First-principles data

1. Dy2GeSe(001) slab (space group C2/c, No. 15): r2SCAN electron work function 3.8 eV